Calculated properties

At the DFT-r2SCAN level, SrPd4Al6 [P-6m2] shows a N(E_F) of 0.29 per eV per atom. According to DFT-r2SCAN, ThCoSiC [P4/nmm] has a N(E_F) of 0.42 per eV per atom. According to DFT-r2SCAN, La2Pd6Cu [C2/m] has a N(E_F) of 0.28 per eV per atom. At the DFT-r2SCAN level, TiTa2Sn [P4/mmm] shows a N(E_F) of 0.72 per eV per atom. At the r²SCAN+rVV10 level, La6P3TeSe2 [C2/m] shows a N(E_F) of 0.40 per eV per atom. According to DFT-r2SCAN, Sr2Pd4InSn [P-3m1] has a N(E_F) of 0.47 per eV per atom. According to DFT-r2SCAN, Sc2AlSi2 [C2/m] has a N(E_F) of 0.33 per eV per atom. At the DFT-r2SCAN level, La3Ni2Sn4 [C2/m] shows a N(E_F) of 0.68 per eV per atom. At the DFT-r2SCAN level, TlCu6S4 [I4/mmm] shows a N(E_F) of 0.40 per eV per atom. At the DFT-r2SCAN level, TaMnFeAl [F-43m] shows a N(E_F) of 0.38 per eV per atom. According to DFT-r2SCAN, YFeCo3B [P6/mmm] has a N(E_F) of 0.69 per eV per atom. According to DFT-r2SCAN, Ca2Pd4ZnSn3 [P-4m2] has a N(E_F) of 0.45 per eV per atom. According to DFT-r2SCAN, Pd8In2Bi [P4/mmm] has a N(E_F) of 0.25 per eV per atom. At the DFT-r2SCAN level, Sc2Au4ZnAl [R-3m] shows a N(E_F) of 0.45 per eV per atom. According to DFT-r2SCAN, Fe4Pt5Ga [P4/mmm] has a N(E_F) of 0.51 per eV per atom. At the DFT-r2SCAN level, Sr5Sn3 [I4/mcm] shows a N(E_F) of 0.17 per eV per atom. At the DFT-r2SCAN level, Pd2TiIn [P6_3/mmc] shows a N(E_F) of 0.31 per eV per atom. At the DFT-r2SCAN level, Sr2Rh3PdGe4 [P-4m2] shows a N(E_F) of 0.74 per eV per atom. At the DFT-r2SCAN level, ZrCo6Sn6 [P6/mmm] shows a N(E_F) of 0.34 per eV per atom. At the DFT-r2SCAN level, LiCu6Al6 [Immm] shows a N(E_F) of 0.33 per eV per atom. At the DFT-r2SCAN level, Ba4CaNb3O12 [Im-3m] shows a N(E_F) of 0.24 per eV per atom. At the r²SCAN+rVV10 level, AgBi2SbTe4 [P2/m] shows a N(E_F) of 0.50 per eV per atom. According to DFT-r2SCAN, Ca2HfPt4Si3 [P-4m2] has a N(E_F) of 0.60 per eV per atom. According to DFT-r2SCAN, Ta4FePt [P4/mcc] has a N(E_F) of 0.82 per eV per atom. According to DFT-r2SCAN, Sc4PdInGa2 [R-3m] has a N(E_F) of 0.48 per eV per atom. According to r²SCAN+U, Co2O3F [Cmcm] has a N(E_F) of 0.020 per eV per atom. According to DFT-r2SCAN, AgAu4Zn3 [P4/mmm] has a N(E_F) of 0.25 per eV per atom. According to r²SCAN+rVV10, IrOCl3 [P4_2/mnm] has a N(E_F) of 0.49 per eV per atom. At the DFT-r2SCAN level, BaMg2Ni [Cmcm] shows a N(E_F) of 0.65 per eV per atom. At the DFT-r2SCAN level, Fr3Ru2O8 [R-3m] shows a N(E_F) of 0.74 per eV per atom. According to r²SCAN+rVV10, SrCa2GaN [P4/mmm] has a N(E_F) of 0.43 per eV per atom. According to DFT-r2SCAN, VRh2Ir [Ama2] has a N(E_F) of 0.49 per eV per atom.